Calculated properties

[r²SCAN+rVV10] initially bare Rh(100), after adsorbing 3.5 S per nm², reaction H2S(g) → S(surface) + H2(g), 1.15 nm² cell (remark: this method missed its lab check; its electronic state is in doubt): mean ΔE_rxn from zero up to this coverage = -3.14 eV
[r²SCAN+rVV10] ScF3(100) at its fivefold site, ligand transfer F* + SiCl3(CH3) → Cl* + SiFCl2(CH3), which hands Cl to a top Sc atom (originally bonded to 5 F), 1.62 nm² cell (remark: this method missed its lab check on barriers; a more strongly bound state lies off this path; the barrier may be largely the molecule's release from another site): overall energy barrier, desorption included (largest energy rise from any state to any later state) = 0.53 eV
[HSE06 on r²SCAN geometries] amorphous In-Ga-Zn oxide (In:Ga:Zn = 1:4:1), O atom (bonded to 3 Ga; 3.42 Å from the defect) at interstitial H (charge -1; as H on metal; nearest metals Ga at 1.6 Å, Ga at 1.6 Å, Ga at 2.5 Å, Ga at 3.1 Å and Ga at 3.3 Å) (remark: such values missed their lab check; a learned potential made the glass; usually not the lowest form at this charge; includes a lasting rearrangement of the glass): C_Q(¹⁷O) = 3.50 MHz
[r²SCAN+rVV10] GaN(10-10) with 4.1 × 10¹⁴ OH cm⁻² replaced by F, starting from one OH per top Ga and one H per top N, cell area 0.99 nm² (remark: from a provisional projection): mean ICOHP of the intact Ga–N back bonds before modification, for surface Ga bonded to 1 F of the added atoms = -5.52 eV, final-state average ICOHP of the unbroken back bonds to N of surface Ga atoms having 1 added F neighbors = -5.61 eV
[PBEsol ΔSCF on r²SCAN geometries] hexagonal lanthana, Ge_La-Si_La associate, charge 0, atom: O with 1 Si at 1.64 Å and 3 La at 2.53 to 3.26 Å, 1.6 Å from the defect (remark: such values missed their lab check): O 1s binding energy shift with respect to the corresponding site in the pristine bulk = 0.69 eV, O 1s core-level binding energy shift relative to the average over O sites in the perfect crystal = 0.82 eV
[r²SCAN on HSE06 geometries] HfZrO4 in Pc, Sr on Hf's site next to Sr on Hf's site, polar orthorhombic phase, Hf and Zr in alternate (001) planes, charge -1, spin 1/2, about C1 symmetry, nucleus: O with 1 O at 2.06 Å, 2 Hf at 2.16 to 2.28 Å and 2 Zr at 2.16 to 2.38 Å, 2.06 Å from the atom with the most spin (remark: this charge is never the stable one): ¹⁷O quadrupole coupling constant = -5.51 MHz, Voronoi atomic spin population ρ = 0.363 electrons
[LAK on r²SCAN geometries] glassy Ga2O3, Ga atom (neighbours O at 1.88, 1.95 and 1.98 Å; nearest metal Ga at 3.16 Å; 1.7 Å from the defect) with the most spin in its sphere at an O vacancy holding one H (charge 0; as H on metal; the missing O was bonded to 3 Ga; nearest metals Ga at 1.7 Å, Ga at 2.5 Å, Ga at 2.7 Å, Ga at 3.2 Å and Ga at 3.7 Å) (remark: not checked against measurements; a learned potential made the glass; the isotropic part lacks core polarization; this form is never the stable one in HSE06): ⁶⁹Ga isotropic hyperfine coupling constant = 4979 MHz, principal value of A(⁶⁹Ga) with the smallest magnitude = 4899 MHz, intermediate-magnitude ⁶⁹Ga A-tensor principal component = 4899 MHz, principal value of A(⁶⁹Ga) with the largest magnitude = 5138 MHz
[DD-PBE0 on HSE06 geometries] monoclinic zirconium dioxide, Ca_Zr-Cl_O associate, charge 0, spin 1/2, on the O site with 3 Zr at a mean 2.09 Å, about C1 symmetry, nucleus: Ca with 6 O at 2.17 to 2.44 Å and 1 Cl at 2.59 Å, part of the defect, 2.31 Å from the atom with the most spin (remark: this charge is never the stable one): eQV_zz/h for ⁴³Ca = -2.08 MHz, Voronoi atomic spin population ρ = -0.001 electrons
[HSE06 on r²SCAN geometries] SiC in P63mc, C on Si's site at the C core of the basal 90° Shockley partial, 4H polytype, Burgers vector 1/3⟨1-100⟩, line along ⟨11-20⟩, glide plane (0001), core structure: glide set, with the single-period reconstruction, one defect per 12.3 Å of line (remark: the same calculation in r2SCAN missed its lab check in Si): binding energy to the dislocation (positive = attractive) at a Fermi level 0.51 eV above the VBM = 1.12 eV, binding energy to the dislocation (positive = attractive) at a Fermi level 2.61 eV above the VBM = 1.02 eV
[PBEsol] a 3-atom Nb cluster on bare monoclinic HfO2(-111), lowest form found, unreacted with the surface (remark: the same calculation in r2SCAN+rVV10 missed its lab check; the program warned about an electronic state): Eb = (E_slab + n E_atom − E_cluster/slab)/n = 5.37 eV
[ωB97M-V/SMD//B3LYP-D4] aqueous Si(OH)F2-OSiH3 + HF reaction (Si–O cleavage, SiO2 cluster model), associative attack at 1 molar etchant, with 6 more water molecules included explicitly (remark: this method missed its lab check): gas-phase ΔEel part of the activation Gibbs energy at 25 °C = -42.9 kJ mol⁻¹, continuum solvation term of the activation Gibbs energy ΔG‡ at 25 °C = 19.4 kJ mol⁻¹, zero-point component ΔE_ZPE of the Gibbs activation energy at 25 °C = 8.9 kJ mol⁻¹, thermal enthalpy contribution to ΔG‡ at 25 °C = 2.4 kJ mol⁻¹, entropic contribution (−TΔS‡) to the Gibbs free energy of activation at 25 °C = 47.8 kJ mol⁻¹
[PBEsol ΔSCF on r²SCAN+rVV10 geometries] OH- and H-passivated Si(100)-2×1 (one of each per dimer, OH lining one side of the row and H the other), C atom (in a molecule with no bond to the surface; bonded to 2 H and 2 C; one of 4 alike) of intact adsorbed HexSH, surface coverage 0.85 nm⁻² (remark: its lab check passed, but had no case like this; the surface is metastable, as it has a lower form): C 1s core ionization energy (relative to the vacuum level of the surface with no adsorbate, calibrated using one experimental peak) = 289.20 eV